{"formula": "Al₄CO₄", "sg": "Cmc2₁, #36", "case": "Nb-for-Al substitution (site 3 of 3), 6.25% Nb-doped", "xc": "TM", "total magnetization of the cell [Bohr magnetons]": 2.001}
{"formula": "FeB₂O₄", "sg": "C2/c, #15", "case": "neutral B antisite on the Fe site, cell size N_atoms = 28", "xc": "DFT-r2SCAN", "remark": "not the ground state", "total magnetization of the cell [Bohr magnetons]": 11, "largest on-site spin moment [Bohr magnetons]": 3.608}